{"formula": "tetragonal Hf2 La1 Zn1", "sg": "P4/mmm", "xc": "MS-PBEl", "V/N [Å³ per atom]": 22.3}